We ran r²SCAN on a (110)-oriented surface of La₂Rh₂Ga (Cmce) (5.1 Å slab) and found that its density of states within about 0.2 eV of the Fermi energy is 0.825 states/eV per atom.

We ran r2SCAN+SOC on a (110)-oriented surface of Rb₄HfTe₄ (I4̄2m) (20.9 Å slab) (remark: doubtful: it includes the strain energy of another functional's geometry) and found that its E_surf is 0.21 J/m².

We ran PBEsol on MgBeSi2AsP3 (P1) and found that its polycrystalline transverse sound velocity is 3.966 km/s, its Debye temperature Θ_D from the average sound velocity is 490.8 K and its directionally averaged hole effective mass (harmonic mean) is 0.336 m0.

When Ti substituting for V in Mg3V2O8 (R-3m) (1 in 4) is calculated with HSE06 (remark: doubtful: it includes the strain energy of another functional's geometry), the energy of substitution is 1.39 eV.